DFT results

Q: What does RPBE on rescaled r2SCAN geometries give for a free-standing 1.77 nm thick (100) film of CoSi2 [Fm-3m] (13 atomic layers, both faces Si-terminated) (remark: not checked against measurements)?
A: The excess energy over the bulk crystal (0 K, surplus atoms referred to diamond Si) is 0.146 eV/atom and the excess energy per nominal surface area (0 K, surplus atoms referred to diamond Si) is 1.62 J/m².

Task: estimate the PBEsol on rescaled r2SCAN geometries result for a free-standing 0.43 nm thick (110) film of Al3Sc [Pm-3m] (3 atomic layers, both faces Al-terminated) (remark: not checked against measurements).
Answer: excess energy over the bulk crystal (0 K, surplus atoms referred to Al metal) 0.691 eV/atom and excess energy per nominal surface area (0 K, surplus atoms referred to Al metal) 1.41 J/m²

Task: estimate the PBEsol on rescaled r2SCAN geometries result for an unsupported Ø 0.99 nm nanowire with [0001] axial orientation, made of Ru (ruthenium) [P63/mmc, no. 194] (periodic cell containing 24 atoms) (remark: not checked against measurements).
Answer: excess energy over the bulk crystal (0 K) 1.302 eV/atom and excess energy per nominal surface area (0 K) 3.84 J/m²

Task: estimate the RPBE on rescaled r2SCAN geometries result for a free-standing 2.96 nm thick (101) film of MoSi2 [I4/mmm] (30 atomic layers, both faces Si-terminated and cut 0.99 Å above the next Mo layer) (remark: not checked against measurements).
Answer: excess energy over the bulk crystal (0 K) 0.116 eV/atom and excess energy per nominal surface area (0 K) 2.03 J/m²

Q: What does PBEsol on rescaled r2SCAN geometries give for an unsupported Ø 0.45 nm nanowire with [100] axial orientation, made of Cu (copper) [Fm-3m, no. 225] (periodic cell containing 5 atoms) (remark: not checked against measurements)?
A: The excess energy over the bulk crystal (0 K) is 1.356 eV/atom and the excess energy per nominal surface area (0 K) is 2.16 J/m².

Q: What does RPBE on rescaled r2SCAN geometries give for a substrate-free layer, 0.39 nm thick, parallel to the (100) plane of Ir (iridium) [Fm-3m, no. 225] (2-layer slab) (remark: not checked against measurements; the relaxation wasn't fully converged)?
A: The excess energy over the bulk crystal (0 K) is 1.238 eV/atom and the excess energy per nominal surface area (0 K) is 2.62 J/m².

Task: estimate the PBEsol on rescaled r2SCAN geometries result for a substrate-free layer, 0.59 nm thick, parallel to the (001) plane of TaAs (tantalum arsenide) [I41md, no. 109] (Ta-terminated upper face, dissimilar lower face, 4 atomic layers) (remark: not checked against measurements).
Answer: excess energy over the bulk crystal (0 K) 0.889 eV/atom and excess energy per nominal surface area (0 K) 2.43 J/m²

Task: estimate the RPBE on rescaled r2SCAN geometries result for an unsupported Ø 2.04 nm nanowire with [110] axial orientation, made of Ag (silver) [Fm-3m, no. 225] (periodic cell containing 55 atoms) (remark: not checked against measurements).
Answer: excess energy over the bulk crystal (0 K) 0.135 eV/atom and excess energy per nominal surface area (0 K) 0.61 J/m²

Q: What does DFT (r2SCAN) give for a free-standing 0.95 nm diameter [110] nanowire of PtAl [P213] (34 atoms per repeat, as Al17Pt17) (remark: not checked against measurements; partly reconstructed from the ideal cut)?
A: The excess energy over the bulk crystal (0 K) is 0.804 eV/atom and the excess energy per nominal surface area (0 K) is 2.12 J/m².

Q: What does RPBE on rescaled r2SCAN geometries give for a free-standing 1.1 nm thick (11-20) film of Os [P63/mmc] (8 atomic layers) (remark: not checked against measurements; the relaxation wasn't fully converged)?
A: The excess energy over the bulk crystal (0 K) is 0.629 eV/atom and the excess energy per nominal surface area (0 K) is 3.87 J/m².

Task: estimate the r2SCAN on rescaled PBEsol geometries result for a substrate-free layer, 1.11 nm thick, parallel to the (110) plane of Pt (platinum) [Fm-3m, no. 225] (8-layer slab) (remark: not checked against measurements).
Answer: excess energy over the bulk crystal (0 K) 0.358 eV/atom and excess energy per nominal surface area (0 K) 2.09 J/m²

Q: What does PBEsol on rescaled r2SCAN geometries give for an unsupported Ø 0.42 nm nanowire with [110] axial orientation, made of CoSi (cobalt monosilicide) [P213, no. 198] (Co4Si4 per period, 8 atoms in total) (remark: not checked against measurements; partly reconstructed from the ideal cut)?
A: The excess energy over the bulk crystal (0 K) is 1.868 eV/atom and the excess energy per nominal surface area (0 K) is 2.95 J/m².